Simulation summary

Within rev-vdW-DF2, the band of the twist of CH2 bonded to two C (one mode per cell) at the reacting site after the step O-H* + Si(nPr)Cl3 → O-Si(nPr)Cl2* + HCl on OH-terminated amorphous SiO<sub>2</sub> (4.1 OH nm⁻²) (in-plane cell area of 1.5 nm²) (remark: not checked against measurements; one small patch, and a learned potential made the glass; the product may have lower forms) is found to have an infrared intensity (per cell, field normal to the surface) of 0.1 km/mol.
The band of the twist of NH2 bonded to two Si (mixed with the Mo-N stretch of N bonded to Mo and Si; Si-N stretch of N bonded to Mo and Si; the lower in wavenumber of 2 such; one mode per cell) at the reacting site after the step N-H* + MoF6 → N-MoF5* + HF on β-Si3N4(0001) with 6.0 NH2 and 6.0 NH per nm² (1.5 nm² cell) was studied in rev-vdW-DF2 (remark: not checked against measurements; the product may have lower forms), where its infrared intensity (per cell, field normal to the surface) equals 210 km/mol.
Within PBEsol, the band of the bend of OH bonded to two Al and Hf (the 3rd highest in wavenumber of 3 such; 2 modes per cell) at the reacting site after the step O-H* + Hf(OMe)4 → O-Hf(OMe)3* + MeOH on hydroxylated α-Al<sub>2</sub>O<sub>3</sub>(0001) with a bridging OH density of 15.3 nm⁻² (in-plane cell area of 1.4 nm²) (remark: not checked against measurements; the product may have lower forms; less sure, as it couples to atoms that were held; rough, from few k-points) is found to have an infrared intensity (per cell, summed over both in-plane directions) of 830 km/mol.
Within PBEsol, the band of the bend of SiH bonded to two Cl and Si (the higher in wavenumber of 2 such; one mode per cell) at the reacting site after the step SiH2Cl2(g) → SiHCl2* + H* (at two bonded surface atoms (bare Si and bare Si)) on otherwise H-terminated Si(110) (in-plane cell area of 1.3 nm²) (remark: not checked against measurements; the product may have lower forms) is found to have an infrared intensity (per cell, field normal to the surface) of 0.1 km/mol.
Within PBEsol, the band of the umbrella of CH3 bonded to N (3 modes per cell) at the reacting site after the step O-H* + Hf(NEtMe)4 → O-Hf(NEtMe)3* + HNEtMe on Ge(100)-(2×1):H,OH (one of each per dimer, OH at the same end of every dimer in a row) (in-plane cell area of 1.3 nm²) (remark: not checked against measurements; the product may have lower forms) is found to have an infrared intensity (per cell, field normal to the surface) of 0.1 km/mol.
Within PBEsol, the band of the C-H stretch of CH3 bonded to N (the highest in wavenumber of 3 such; one mode per cell) at the reacting site after the step N-H* + Hf(NEtMe)4 → N-Hf(NEtMe)3* + HNEtMe on AlN(10-10), with one NH2 on each top Al and one H on each top N (0.9 nm² cell) (remark: not checked against measurements; the product may have lower forms; rough, from few k-points) is found to have an infrared intensity (per cell, summed over both in-plane directions) of 4.5 km/mol.
Within r2SCAN+rVV10, the band of the antisymmetric Ru-O stretch of O bonded to three Ru (8 modes per cell) on Ru(0001), with a quarter layer of O in hcp hollows (2×2) (in-plane cell area of 1.0 nm²) (remark: not checked against measurements) is found to have an infrared intensity (per cell, field normal to the surface) of 0.0 km/mol.